Q: What does LDA give for PtNiNb4 [P4mm] (remark: doubtful: it includes the strain energy of another functional's geometry)?
A: The ΔH_mix relative to Nb2Pt (P4/nmm) and Nb2Ni (P4/nmm) is -8.557 meV atom⁻¹.

Task: estimate the vdW-DF-cx result for a (110) film of Pd2Au8Ag (about 8 Å thick (on the ordered crystal's own axes)).
Answer: electronic DOS in a window of about ±0.2 eV centered on the Fermi energy 0.283 states/eV per atom

Task: estimate the r2SCAN result for AgRuSrP(100) surface [P4/nmm] (7.9 Å thin film).
Answer: electronic DOS in a window of about ±0.2 eV centered on the Fermi energy 0.586 states/eV per atom

Q: What does r²SCAN+rVV10+SOC give for a sulfur-for-selenium substitution (site 2 of 4) in WTaSe2Te2 [P3m1] (sublattice concentration 1/12) (remark: doubtful: it includes the strain energy of another functional's geometry)?
A: The ΔE_sub is -0.47 eV.

Task: estimate the PET-MAD-S 1.6 (machine-learned potential) result for Sc2Ru6B [Fm-3m].
Answer: heat of formation -0.26 eV atom⁻¹

Task: estimate the HSE06 result for CoRuBaO5(110) surface [C2/c] (10.4 Å thin film) (remark: doubtful: this k-mesh is coarse for a metal).
Answer: IP 5.20 eV

Task: estimate the r2SCAN result for the (001) surface of MgPd2Ag6 [C2/m] (12.0 Å film).
Answer: ⟨dNN⟩ 2.792 angstrom, height difference between the highest and lowest nuclei in the film 10.20 angstrom and shortest interatomic distance d_min 2.729 angstrom

Q: What does LDA give for MgHgSe2 [Cm]?
A: The computed minimum direct band gap is 0.463 eV.

Q: What does LDA give for ordered In0.5Al1.5NAs(11-20) surface [P3m1] (3.6 Å thin film) (remark: doubtful: it includes the strain energy of another functional's geometry)?
A: The surface energy γ is 0.51 J m⁻².

Q: What does HSE06 give for a gold-for-palladium substitution in Pd2Sc2Ge [C2/c] (sublattice concentration 1/12)?
A: The electronic DOS in a window of about ±0.4 eV centered on the Fermi energy is 0.360 states/eV per atom.

Task: estimate the PET-OMat-S (machine-learned potential) result for a neutral nickel antisite on the platinum site (8-fold site) in Sn4Ni3Pt2 [P3m1] (vs. pure elements, 36 atoms/cell).
Answer: energy of formation 0.94 eV

Q: What does PBEsol give for NiCoScGe2(100) surface [I-4m2] (3.8 Å thin film)?
A: The surface energy γ is 1.61 J m⁻².

Q: What does WC give for Ag5Ti2(110) surface [I4/mmm] (8.2 Å thin film)?
A: The electronic DOS in a window of about ±0.2 eV centered on the Fermi energy is 0.756 states/eV per atom.

Q: What does PBEsol give for ordered Hf1.5Ti0.5CrIr [I4mm]?
A: The heat of formation is -0.44 eV atom⁻¹.

Task: estimate the r2SCAN result for the (100) surface of NiSbAs [Pmn21] (9.3 Å film).
Answer: ⟨dNN⟩ 2.349 angstrom, height difference between the highest and lowest nuclei in the film 7.539 angstrom and shortest interatomic distance d_min 2.245 angstrom

Task: estimate the PET-OMat-S (machine-learned potential) result for AgNiPt2(11-20) surface [R-3m] (8.2 Å thin film).
Answer: surface energy γ 1.72 J m⁻²

Task: estimate the BLYP result for CaP4 [P21/c] (remark: doubtful).
Answer: average high-frequency dielectric constant 8.366 and direction-averaged n(0) 2.893

Task: estimate the PBEsol result for Al substituting for Nb in NbIr [P4/mmm] (25% Al).
Answer: electronic DOS in a window of about ±0.4 eV centered on the Fermi energy 0.689 states/eV per atom

Q: What does PBEsol+D3(BJ) give for AgAu5(010) surface [Cmmm] (12.4 Å thin film)?
A: The computed band-gap energy is 0.00 eV.

Task: estimate the r2SCAN result for a neutral O vacancy (site 2 of 4) in HfTiGe2O8 [Imm2] (24-atom cell).
Answer: avg. 1NN radial relaxation around the defect (+ outward, − inward) 0.032 angstrom and displacement d_max of the most displaced host atom 0.532 angstrom

Q: What does PBEsol give for Heusler InPd2Sc(110) surface [Fm-3m] (4.6 Å thin film)?
A: The vacuum work function is 3.87 eV.

Task: estimate the r²SCAN+D3(BJ)-ATM result for a neutral Pt vacancy in Y3Pt4Ge4 [C2/m] (33-atom cell, from the pure elements) (remark: doubtful: it includes the strain energy of another functional's geometry).
Answer: energy of formation 1.93 eV

Task: estimate the r2SCAN result for ordered SrTa0.5Nb0.5NO2 [I4].
Answer: transverse sound velocity vt of the polycrystalline aggregate 3.722 km/s and elastic-constant Debye temperature TD 516.6 K

Task: estimate the MS1 result for Ge substituting for P (site 1 of 2) in Al2NP [Cm] (1 in 8) (remark: doubtful).
Answer: net μ_spin per cell 0.411 μ_B and maximum spin magnetic moment on a single atom 0.109 μ_B